Calculated properties

Compound	Symmetry	System	Functional	Remark	Result
niobium hemicarbide(11-20) surface	P-3m1	4.7 Å film	GGA-PBEsol	-	density of states within about 0.2 eV of the Fermi level 0.845 states/eV per atom
pyrite-type silicon diphosphide(001) surface	Pa-3	8.5 Å film	MS2	-	density of states within about 0.2 eV of the Fermi level 0.036 states/eV per atom
MoIr	P-6m2	(11-20) surface, 8.2 Å film	GGA-PBEsol	doubtful	density of states within about 0.2 eV of the Fermi level 0.998 states/eV per atom
NbV2Si6(001) surface	C222	6.5 Å film	GGA-PBE	-	density of states within about 0.2 eV of the Fermi level 0.972 states/eV per atom
WTiN2	P-3m1	-	WC	-	density of states within about 0.2 eV of the Fermi level 0.223 states/eV per atom; mean Fermi velocity 4.128 10⁵ m/s
ZrNbZn2(010) surface	Amm2	4.7 Å film	optB88-vdW	-	density of states within about 0.2 eV of the Fermi level 0.738 states/eV per atom
Pd2PtCo3O6(100) surface	C2/m	19.0 Å film	optB88-vdW	-	density of states within about 0.2 eV of the Fermi level 0.324 states/eV per atom
TiNbSi4	Amm2	(010) surface, 3.5 Å film	GGA-PBEsol	-	density of states within about 0.2 eV of the Fermi level 0.965 states/eV per atom
TiMoN2	P-3m1	-	revPBE	doubtful	density of states within about 0.2 eV of the Fermi level 0.269 states/eV per atom; mean Fermi velocity 3.489 10⁵ m/s
WC-type niobium(III) nitride(11-20) surface	P-6m2	4.4 Å film	GGA-PBEsol	-	density of states within about 0.2 eV of the Fermi level 0.892 states/eV per atom
rock-salt indium mononitride(001) surface	-	9.3 Å film	GGA-PBE	doubtful	density of states within about 0.2 eV of the Fermi level 0.055 states/eV per atom
L10 NiZn(110) surface	P4/mmm	5.8 Å film	GGA-PBE	-	density of states within about 0.2 eV of the Fermi level 0.488 states/eV per atom